1. H diffusion along the coincidence interface of Mo(110) with N-terminated wurtzite AlN(000-1), surface cell ratio 6:5, misorientation 19.5°, ε1 = 1.4% and ε2 = -0.6% in AlN: PBEsol (remark: the same calculation in r2SCAN missed its lab check; an idealized interface) ΔE_sub of H relative to the most stable H state there 0.36 eV, interstitial H energy relative to the most stable H site there 0.00 eV
2. H diffusion along the symmetrical [1-10] tilt boundary (Σ = 3, (111) boundary plane) in body-centred cubic W: r2SCAN (remark: this method missed its lab check) ΔE_sub of H relative to the most stable H state there 1.62 eV, interstitial H energy relative to the most stable H site there 0.00 eV